Calculated properties

r²SCAN run on Ti4Ni2As3 (space group Amm2) finished: electron-phonon resistivity at 300 K = 98.8 μΩ cm
r²SCAN run on MgCu₂Ga₃ (space group Immm, #71) finished: electron-phonon resistivity at 300 K = 16.0 μΩ cm
r²SCAN run on HfPd₆Sn (space group P4/mmm, #123) finished: electron-phonon resistivity at 300 K = 16.1 μΩ cm
r²SCAN run on Nb₅Se₂S₂ (space group C2/m, #12) finished: electron-phonon resistivity at 300 K = 101.2 μΩ cm